First-principles data

CoGaHfIr (No. 216); r²SCAN; reflectance at a wavelength of 450 nm: 47 %; reflectance at a wavelength of 550 nm: 42 %; reflectance at a wavelength of 633 nm: 40 %; reflectance at a wavelength of 650 nm: 41 %